DFT results

- TiPdSi2 in Pmc21, +1.5% biaxial strain in the (001) plane: DFT (PBEsol) energy difference ΔE with respect to the unstrained lattice 4.036 meV per atom, average in-plane stress (tensile positive) 3.051 GPa
- tetragonal KIn₂CSb in #99, -1.5% isotropic strain within the (001) plane: DFT (r2SCAN) energy difference ΔE with respect to the unstrained lattice 1.397 meV per atom, average in-plane stress (tensile positive) -0.632 GPa
- FeB-type TiSi, +1% isotropic strain within the (001) plane: PET-OMat-S (machine-learned potential) energy difference ΔE with respect to the unstrained lattice 2.816 meV per atom, average in-plane stress (tensile positive) 2.971 GPa
- CsAgF3 perovskite in I4/mcm, +0.75% uniaxial strain along [110]: PET-MAD-S 1.6 (machine-learned potential) energy difference ΔE with respect to the unstrained lattice 0.089 meV per atom, uniaxial stress σ (positive in tension) 0.199 GPa
- monoclinic ordered In₀.₂₅Al₀.₇₅N in #8, uniaxial strain ∥ [001]: -0.5%: PBE+D3(BJ) energy difference ΔE with respect to the unstrained lattice 0.229 meV per atom, uniaxial stress σ (positive in tension) -1.253 GPa
- cubic GaAs, -3% isotropic strain within the (001) plane: DFT (PBE) energy difference ΔE with respect to the unstrained lattice 15.12 meV per atom, average in-plane stress (tensile positive) -3.530 GPa
- monoclinic YScIn₂N₄ in #8, under +1.5% shear between [001] and [010]: MACE-MPA-0 (machine-learned potential) energy difference ΔE with respect to the unstrained lattice 0.875 meV per atom, shear stress component 1.430 GPa
- hexagonal Mg₂WB₆ in #191, +1% isotropic strain within the (0001) plane: PET-OMat-S (machine-learned potential) energy difference ΔE with respect to the unstrained lattice 3.387 meV per atom, average in-plane stress (tensile positive) 5.678 GPa